Ba₂SrCaS₄ (space group P2/m) (+1.5% strain applied along the [100] axis) was studied in HSE06, where its min. optical phonon freq. at Γ (imag. as negative) equals 68.60 1/cm.
Within rVV10, HfSnS₄ (space group P3m1) is found to have a min. optical phonon freq. at Γ (imag. as negative) of 21.94 1/cm.
Within r²SCAN, Lu₂AsBi (space group R3̄m) is found to have a min. optical phonon freq. at Γ (imag. as negative) of 84.61 1/cm.
Within HSE12s, ScCu₄Al (space group F4̄3m) is found to have a min. optical phonon freq. at Γ (imag. as negative) of 86.67 1/cm.
o-MAX TiMo₂AlC₂ was studied in PET-MAD-S 1.6 (machine-learned potential), where its min. optical phonon freq. at Γ (imag. as negative) equals 61.22 1/cm.
Sc₃PS₂ (space group Immm) was studied in HSE06, where its min. optical phonon freq. at Γ (imag. as negative) equals 149.2 1/cm.
Within HSE06, V5Ru (space group Cmmm) (-1.5% biaxial strain in the (100) plane) is found to have a min. optical phonon freq. at Γ (imag. as negative) of 205.5 1/cm.
Within PET-OMAD-S (machine-learned potential), wurtzite InSb (space group P63mc) is found to have a min. optical phonon freq. at Γ (imag. as negative) of 32.89 1/cm, an isotropic average of the lattice thermal conductivity tensor at 300 K of 9.253 W/m·K, a lattice thermal conductivity κ_⊥ (normal to c) at 300 K of 8.700 W/m·K, a κ_L,c(300 K) of 10.36 W/m·K and an average κ_L at 300 K (isotopically pure) of 9.292 W/m·K. In experiments on InSb (F-43m), the thermal conductivity is 0.18 W/(cm K) (300 K) and the thermal conductivity is 16 W/(m K) (300 K, lattice part). In experiments on InSb (zincblende, F-43m), the thermal conductivity is 18 W/(m K) (298 K).